DFT results

compound	space group	case	functional	remark	result
low-density amorphous structure of InGaZnO4 at 5.24 grams per cubic centimetre	-	O atom (neighbours In at 2.12 Å (which has 4 O), In at 2.15 Å (5 O), Zn at 2.15 Å (4 O); 2.22 Å from the defect) at an O vacancy (charge +2; the missing O was bonded to 1 In, 1 Ga and 1 Zn; nearest metals In at 1.8 Å, Zn at 2.1 Å, Ga at 2.5 Å, Zn at 2.8 Å and Zn at 3.1 Å)	r²SCAN ΔSCF	not checked against measurements; a learned potential made the glass; includes a lasting rearrangement of the glass; without the cell's charged background, about 0.2 eV higher per unit of positive charge	XPS chemical shift ΔE_b of the O 1s level relative to its mean in the defect-free film 0.26 eV
hydroxylated alpha-phase Al2O3 (0001) with 15.3 × 10¹⁴ bridging OH groups per cm²	-	O atom (in C6H15O3Si; bonded to C and Si; accepting an H bond from O; one of 3 alike) of the adsorbed product of the step O-H* + Si(OEt)4 → O-Si(OEt)3* + EtOH, coverage 0.73 per nm²	PBEsol ΔSCF on r²SCAN+rVV10 geometries	not checked against measurements; the product may have lower forms	O 1s binding energy minus that of O attached to C and Si in gas-phase Si(OC2H5)4 -0.73 eV
model 2 of the amorphous SiO2/amorphous InGaZnO4 heterostructure	-	O atom (bonded to 1 Ga at 1.89 Å, 2 Zn at 1.91 to 2.20 Å and 1 In at 2.09 Å; 2.9 Å into the amorphous InGaZnO4 from the interface) in a stack	r²SCAN ΔSCF on HSE06 geometries	atoms' shifts narrowly missed their lab check; one small model of the interface	ΔBE(O 1s) vs. the amorphous InGaZnO4 interior mean 0.01 eV
Mo(110) (clean surface)	-	O atom (bonded to C, and to 2 Mo of the surface; one of 2 alike) of intact adsorbed CO2, coverage 0.89 per nm²	PBEsol ΔSCF on r²SCAN+rVV10 geometries	not checked against measurements; at best metastable, as a reacted form is lower	chemical shift of the oxygen 1s binding energy relative to oxygen bonded to carbon in CO2 vapour, corrected by adding the work function of the adsorbate-free surface -5.45 eV
amorphous multicomponent oxide with In, Ga and Zn cations in a mole ratio of 4:1:1	-	O atom (neighbours Zn at 1.92 Å (which has 4 O), In at 2.16 Å (6 O), In at 2.17 Å (6 O), In at 2.24 Å (5 O)), defect-free, quenched sample 4	LAK ΔSCF on r²SCAN geometries	not checked against measurements; a learned potential made the glass	XPS chemical shift ΔE_b of the O 1s level relative to its mean in the defect-free film 0.04 eV
SiO2 on 4H-SiC(0001) and (000-1)	-	O atom (bonded to 1 C at 1.21 Å; bonded to the added C; 3.4 Å into the amorphous SiO2 from the interface at the C face (000-1) of 4H-SiC) at interstitial C (charge 0; 2.2 Å into the amorphous SiO2 from the interface at the C face (000-1) of 4H-SiC) in a stack	HSE06 ΔSCF	atoms' shifts narrowly missed their lab check; one small model of the interface; atoms move off their sites	O 1s core-level shift relative to the same atom in the defect-free structure -0.45 eV
amorphous multicomponent oxide with In, Ga and Zn cations in a mole ratio of 2:1:1	-	O atom (neighbours Ga at 1.84 Å (which has 4 O), Zn at 2.01 Å (4 O), In at 2.10 Å (5 O); 2.46 Å from the defect) at an O vacancy (charge +2; the missing O was bonded to 2 In and 1 Zn; nearest metals In at 2.2 Å, Zn at 2.4 Å, In at 2.4 Å, In at 3.1 Å and Zn at 3.2 Å)	r²SCAN ΔSCF	not checked against measurements; a learned potential made the glass; without the cell's charged background, about 0.2 eV higher per unit of positive charge	XPS chemical shift ΔE_b of the O 1s level relative to its mean in the defect-free film 0.22 eV
hexagonal La2O3	P-3m1	Ge on La's site, charge -1, atom: O with 3 La at 2.30 to 2.34 Å, 3.2 Å from the defect	PBEsol ΔSCF on r²SCAN geometries	such values missed their lab check	O 1s XPS chemical shift vs. the equivalent site in the defect-free crystal -0.55 eV; O 1s core-level shift with respect to the site-averaged pristine bulk value -0.42 eV
α-cristobalite SiO2(101) slab with single (Q3) silanols at a coverage of 4.9 nm⁻²	-	O atom (in Cl3HOTa; bonded to H and Ta; accepting an H bond from O) of the adsorbed product of the step O-TaCl4* + H2O → O-TaCl3(OH)* + HCl (earlier: TaCl5 binds at O-H and loses Cl as HCl), coverage 0.61 per nm²	HSE06 ΔSCF on r²SCAN+rVV10 geometries	not checked against measurements; the product may have lower forms	O 1s BE shift from O with 2 bonded H neighbors in H2O vapor -1.64 eV
TiN(001)/a-HfO2/TiN(001) stack with 5.2 extra O atoms per nm²	-	O atom (bonded to 1 Ti at 1.80 Å and 2 Hf at 2.08 to 2.21 Å; bonded to the added Ti; 3.9 Å into the amorphous HfO2 from the electrode's outer plane) at Ti on Hf's site (2.6 Å into the amorphous HfO2 from the electrode's outer plane) in a stack	PBEsol ΔSCF on r²SCAN geometries	atoms' shifts narrowly missed their lab check; one small model of the interface; the stack has a lower, rebuilt form; the shift's zero is unsure by a few tenths of an eV	O 1s BE shift (reference: mean peak position in defect-free amorphous HfO2, 3–5.5 Å from the metal) -0.36 eV; initial-state contribution to the O 1s core-level shift relative to the average line 3 to 5.5 Å from the metal in defect-free amorphous HfO2 0.00 eV; total minus initial-state O 1s binding-energy shift, both referenced to the average 3–5.5 Å from the metal in amorphous HfO2 without the defect -0.36 eV
amorphous multicomponent oxide with In, Ga and Zn cations in a mole ratio of 3:1:2	-	O atom (of a hydroxyl; neighbours In at 2.29 Å (which has 6 O), In at 2.32 Å (5 O), In at 2.37 Å (4 O); H at 0.977 Å; 0.98 Å from the defect) at interstitial H (charge -1; as a hydroxyl; nearest metals In at 2.7 Å, In at 2.8 Å, In at 2.8 Å, Ga at 2.9 Å and Zn at 3.3 Å)	r²SCAN ΔSCF	a learned potential made the glass; it may ionize in a larger cell; metals trap two of the electrons, and in HSE06 such forms are almost never as stable as charge +1; without the cell's charged background, about 0.2 eV higher per unit of positive charge	XPS chemical shift ΔE_b of the O 1s level relative to its mean in the defect-free film 1.50 eV
monoclinic HfO2	P21/c	N on O's site next to interstitial H, charge 0, on the O site with 3 Hf at 2.04 to 2.14 Å, atom: O with 4 Hf at 2.12 to 2.28 Å and 1 N at 2.58 Å, 2.6 Å from the defect	HSE06 ΔSCF on r²SCAN geometries	such values missed their lab check	O 1s XPS chemical shift vs. the equivalent site in the defect-free crystal -0.15 eV; O 1s core-level shift with respect to the site-averaged pristine bulk value 0.11 eV